AuSn (P6$_{3}$/mmc), NiAs-type, (10-10)[-12-10] shear, other stress components relaxed | DFT (r2SCAN) | effective elastic constant of the slowest sound wave at shear strain γ = 21% 2.3 GPa | effective elastic constant of the slowest sound wave at shear strain γ = 28% 3.0 GPa
Ti$_{5}$Si$_{3}$ (P6$_{3}$/mcm), Mn$_{5}$Si$_{3}$-type, (01-10)[0001] shear, other stress components relaxed | DFT (r2SCAN) | effective elastic constant of the slowest sound wave at shear strain γ = 21% 33.3 GPa